DFT results

Calculations on a neutral Pd-on-Pt antisite defect (PdPt) in PtPd2Ni5 (Pmm2) (32-atom supercell) with PBEsol yield a DOS within ~0.4 eV of EF of 1.487 states/eV per atom, an electron spin polarization in an energy window around EF of -54.92 %, a net spin magnetisation per cell of 17.98 Bohr magnetons and a largest local spin magnetic moment μ_spin of 0.786 Bohr magnetons.

With HSE06, we obtain for a neutral Ru-on-Zn antisite in RuCu3Zn4 (P4/mmm) (32-atom cell) a DOS within ~0.4 eV of EF of 0.290 states/eV per atom.